Simulation summary

Calculations on Ti2CuAl2 [I4mm] (-2% biaxial strain in the (001) plane) with PET-MAD-S 1.6 (machine-learned potential) yield an E<sub>strained</sub> − E<sub>unstrained</sub> of 5.651 meV per atom and an average of the two in-plane principal stresses (tension taken as positive) of -3.228 GPa.

Calculations on Lu<sub>2</sub>NO [Fd-3m, no. 227] with SevenNet-l3i5 (machine-learned potential) yield a bulk elastic modulus of 183 GPa.

Calculations on RbMgBiCl<sub>6</sub> [P312, no. 149] (at 3 GPa) with r²SCAN yield a 50th-percentile optical transition energy of 9.179 eV.

With r²SCAN, we obtain for TiAlCu<sub>3</sub> [R3m, no. 160] (R3m order with 57% unlike pairs) a theoretical electronic band gap of 0.00 eV.

With HSE06, we obtain for IrCu [I41/amd] (remark: without LO-TO splitting) a highest Γ-point phonon frequency of 232 cm^-1.

With LDA, we obtain for KHfS<sub>2</sub> [R-3m, no. 166] a bulk elastic modulus of 72 GPa.

With LDA, we obtain for HfPdCdAl [F-43m, no. 216] a DOS near E<sub>F</sub> (about ±0.2 eV) of 0.354 states/eV per atom and an average v<sub>F</sub> of 6.552 10⁵ m/s.

Calculations on MgIn<sub>2</sub>Se<sub>4</sub> [I-4, no. 82] with HSE06 yield a theoretical lowest direct bandgap of 2.366 eV, a G<sub>Hill</sub> of 15.62 GPa, a polycrystalline Young's modulus (Hill) of 39.62 GPa, a C11 of 38.43 GPa, a C12 of 21.89 GPa and a C13 of 23.08 GPa.

Calculations on Ba<sub>4</sub>Mg<sub>3</sub>Li [P4/mmm, no. 123] with PET-OMAD-S (machine-learned potential) yield a lowest zone-center optical phonon frequency (negative if imaginary) of 32.35 cm^-1.

With LDA, we obtain for Ca<sub>2</sub>Co<sub>2</sub>CuO<sub>5</sub> [Amm2, no. 38] (+2% biaxial strain in the (001) plane) (remark: doubtful: the result may owe much to the strain of another method's geometry) a DOS near E<sub>F</sub> (about ±0.2 eV) of 0.766 states/eV per atom, a degree of spin polarisation around E<sub>F</sub> of -64.54 % and a maximum site-projected spin moment of 1.699 Bohr magnetons.

Calculations on GaVO<sub>4</sub> [Pnc2, no. 30] with PBEsol yield a theoretical electronic band gap of 1.97 eV.

With HISS, we obtain for FeCo3Pt2Ni2 [P-4m2] (at 4 GPa) a net magnetization of 1.45 Bohr magnetons per atom.